VMoNb2S8 (No. 44), bismuth substitutional on sulfur (Bi_S) (site 1 of 4), site fraction 1/16 / r2SCAN+D3(BJ)-ATM / density of states within about 0.4 eV of the Fermi level: 0.598 states/eV per atom
Nb6NiAu (Pm-3), neutral Nb vacancy, 32-atom cell / GAM / density of states within about 0.4 eV of the Fermi level: 1.119 states/eV per atom
Cr3C2 (No. 63), cobalt substitutional on chromium (Co_Cr) (site 1 of 2), site fraction 1/18 / PBEsol / density of states within about 0.4 eV of the Fermi level: 0.769 states/eV per atom
AlIr2NbCa (No. 22) / HSE06 / density of states within about 0.4 eV of the Fermi level: 0.568 states/eV per atom
GaInCo4Fe2 (No. 123) / OFR2 / density of states within about 0.4 eV of the Fermi level: 0.477 states/eV per atom / spin polarisation near the Fermi level: -5.25 % / largest spin moment on one atom: 2.872 μB
rock-salt CdO, sodium substitutional on cadmium (Na_Cd), Na doping level: 3.7% / r²SCAN / density of states within about 0.4 eV of the Fermi level: 0.397 states/eV per atom
AgIn6Bi (P4/mmm) / HSE06 / density of states within about 0.4 eV of the Fermi level: 0.372 states/eV per atom
AlCuTi (No. 38), silver substitutional on copper (Ag_Cu) (site 2 of 3), site fraction 1/12 / r²SCAN / density of states within about 0.4 eV of the Fermi level: 0.514 states/eV per atom / spin polarisation near the Fermi level: -2.60 % / net spin moment of the cell: 15.93 μB / largest spin moment on one atom: 1.208 μB
Pt2Te (No. 194) / WC / density of states within about 0.4 eV of the Fermi level: 0.472 states/eV per atom
Al5Cu2 (No. 166) / r²SCAN / density of states within about 0.4 eV of the Fermi level: 0.328 states/eV per atom
TiOBr (Pmmn), Se substituting for Br, 1 in 8 / TM / density of states within about 0.4 eV of the Fermi level: 0.632 states/eV per atom
2H-VSe2 (No. 194), neutral oxygen at an interstitial site (O_i), 24-site supercell / rVV10 (remark: doubtful: the moment doesn't fit the electron count, so bands are partly filled on this k-mesh) / density of states within about 0.4 eV of the Fermi level: 0.582 states/eV per atom / spin polarisation near the Fermi level: -7.61 % / net spin moment of the cell: 5.895 μB / largest spin moment on one atom: 1.014 μB
AlB2 (No. 191), platinum substitutional on aluminum (Pt_Al), site fraction 1/24 / optB88-vdW / density of states within about 0.4 eV of the Fermi level: 0.133 states/eV per atom
HfWZn4 (F-43m), neutral W vacancy, 24-atom cell / MS0 (remark: doubtful: the average over energy may be far from the value at the Fermi level itself, and can even change the other way) / density of states within about 0.4 eV of the Fermi level: 0.544 states/eV per atom
CuIrO4 (No. 109), neutral copper-on-iridium antisite defect (Cu_Ir), 24-site supercell / v2-sregTM / density of states within about 0.4 eV of the Fermi level: 0.664 states/eV per atom
Sn2MoNbS8 (No. 25), gallium substitutional on tin (Ga_Sn) (site 2 of 2), site fraction 1/4 / HSE06 / density of states within about 0.4 eV of the Fermi level: 0.383 states/eV per atom
CuPt (No. 221) / LDA (remark: doubtful: the average over energy may be far from the value at the Fermi level itself, and can even change the other way) / density of states within about 0.4 eV of the Fermi level: 1.179 states/eV per atom
Cu5Pt3 (No. 166), neutral missing platinum atom (v_Pt), 32-site supercell / SOGGA / density of states within about 0.4 eV of the Fermi level: 0.556 states/eV per atom
Pd2Al (Pnma), Mn substituting for Al, 1 in 8 / HSE06 / density of states within about 0.4 eV of the Fermi level: 0.285 states/eV per atom / spin polarisation near the Fermi level: 0.30 % / net spin moment of the cell: 4.705 μB / largest spin moment on one atom: 4.383 μB
NbW2Cu2Al4 (C2/m) / SG4 / density of states within about 0.4 eV of the Fermi level: 0.680 states/eV per atom
Sn2GaSb (No. 122), indium substitutional on gallium (In_Ga), site fraction 1/8 / rev-vdW-DF2 / density of states within about 0.4 eV of the Fermi level: 0.107 states/eV per atom
Pd6ScMg (No. 123), neutral palladium-on-magnesium antisite defect (Pd_Mg), 32-site supercell / HSE12s / density of states within about 0.4 eV of the Fermi level: 0.532 states/eV per atom
CaHf2Ir2 (I4/mmm), Sc substituting for Hf, 1 in 10 / HSE06 / density of states within about 0.4 eV of the Fermi level: 0.490 states/eV per atom
Mg4IrPtAl2 (P-6m2), Ca substituting for Mg (next to 3 Al, 3 Ir, 4 Mg and 1 Pt), 1 in 16 / r²SCAN / density of states within about 0.4 eV of the Fermi level: 0.419 states/eV per atom